Calculated properties

amorphous In-Ga-Zn oxide (In:Ga:Zn = 3:1:1), Zn atom (bonded to 4 O at 1.89 to 2.09 Å), defect-free, quenched sample 7
functional: r2SCAN with semicore states
remark: such values missed their lab check; a learned potential made the glass
C_Q (e²qQ/h) of ⁶⁷Zn: 27.4 MHz

amorphous In-Ga-Zn oxide (In:Ga:Zn = 5:1:6), O atom (neighbours Zn at 2.01 Å (which has 5 O), Zn at 2.02 Å (4 O), Zn at 2.12 Å (4 O), In at 2.21 Å (5 O)), defect-free, quenched sample 7, 1 eV broadening, energy scale calibrated to ZnO's measured peak
functional: r2SCAN with half a core hole
remark: such values missed their lab check; a learned potential made the glass
rising-edge energy at 0.25 Mb in the O K-edge absorption spectrum: 531.21 eV
normalized first moment of the O K-edge XAS spectrum over 528–548 eV: 538.44 eV
O K-edge XANES peak energy (peak 1 of 2): 533.7 eV
energy of the 2nd of 2 maxima in the oxygen K-edge X-ray absorption spectrum: 537.8 eV

substitutional Ga on an Hf site near the amorphous HfO2/amorphous In3GaZn2O8 interface, 2.0 Å from interface 2 in a-HfO2, coordinated by 7 O
functional: HISS
remark: one site in one model; a metastable level in HSE06; the same calculation in HSE06 missed its lab check
(0/-1) charge transition level above the a-In3GaZn2O8 VBM: 1.34 eV

Pca2₁ HfO2 with 12.5% Ti on the cation sites, (001) film with εxx = εyy = +2% in the film plane, one Hf28Ti4O64 SQS supercell, homogeneous reversal, former spacer layers carrying the polarization afterwards and former polar layers acting as spacers
functional: r2SCAN+rVV10
average anion displacement relative to the cations: 0.446 angstrom
effective charge of an anion over its travel: -1.85 e

beta-silicon nitride (space group P6_3/m), B–vacancy complex (B_Si–V_N), N site type: 3 × Si at mean 1.73 Å, spin polarization 0 μB at q = 0 and 1 μB at q = -1
functional: DD-r2SCAN
remark: one charge is never the lowest (negative U); from an extrapolated curve; such barriers missed their lab check, and real ones can be far lower
classical barrier for electron capture at charge state 0 (configuration-coordinate diagram): 0.17 eV

baddeleyite-type hafnium oxide, Nb–H complex (Nb_Hf–H_i), total magnetic moment 0 μB for q = 0 and 1 μB for q = -1
functional: DFT-HSE06
(0/−) thermodynamic transition level above the valence band edge: 4.27 eV
(0/−) thermodynamic transition level below the conduction band edge: 1.45 eV

O vacancy near the SiO2/Si0.5Ge0.5(001) interface, with Si0.5Ge0.5 strained to Si, 5.7 Å into the amorphous SiO2 from interface 1, total charge 0, reaction: Si-Si + a free H atom → Si• + H-Si, or a bridge of H
functional: RPBE
remark: one path at one site in one model; the start is hardly a minimum; not checked against measurements
E_initial (ref. neutral site + isolated H atom): 0.12 eV

HZO (space group Pc), Fe dopant on a Hf site (Fe_Hf), polar orthorhombic phase, Hf and Zr in alternate (001) planes, charge +1, spin 5/2, about C1 symmetry, nucleus: Zr with 7 O at 2.03 to 2.25 Å, 3.31 Å from the atom with the most spin
functional: r2SCAN on HSE06 geometries
remark: hardly checked against measurements for such a metal; a lower, rearranged state exists; the isotropic part is numerically unsure by about 3 MHz; the isotropic part lacks core polarization; in a test radical the isotropic part was over 25% off the all-electron value
⁹¹Zr isotropic hyperfine coupling constant: -2.10 MHz

near-interface O vacancy in SiO2/Ge(001), 0.7 Å deep in the a-SiO2 layer measured from interface 2, bonded to 1 Ge and 1 Si
functional: DFT-HSE06
remark: one site in one model; this method missed its lab check
effective correlation energy U for defect charge q = +1: -1.35 eV

α-cristobalite SiO2(101) with 4.9 single silanols per nm², reaction O-Sb(OEt)2* + Se(SiMe3)2 → O-Sb(OEt)(Se(SiMe3))* + SiMe3(OEt) (ligand swap with a co-reactant; following O-H* + Sb(OEt)3 → O-Sb(OEt)2* + EtOH; the grafted Sb is bonded to one O of the surface), 1.63 nm² cell
functional: r2SCAN+rVV10
remark: not checked against measurements; includes a rearrangement after desorption
overall reaction barrier, maximum energy rise from any state to a subsequent state, including product desorption: 0.93 eV

Pca2₁ HfO2 with 12.5% Ce on the cation sites, (111)-oriented film at -2% epitaxial strain, biaxial, one Hf28Ce4O64 special quasirandom structure, uniform switching through the Pbcm phase, oxygen ions passing through the cation planes
functional: DFT-PBEsol
remark: the same calculation in r2SCAN+rVV10 missed its lab check; real films switch at far lower fields
intrinsic coercive field from max. dE/dP along the path, forward switching: 18.0 MV/cm
Ec,int from the path's maximum slope, backward direction: 15.8 MV/cm

the reaction NH3* + Cl* → NH2* + HCl* on Al/Cu-terminated η2-CuAl(001) (axes b < c < a)
functional: optB88-vdW//rev-vdW-DF2
remark: not checked against measurements
ΔE_rxn (species adsorbed separately): 1.31 eV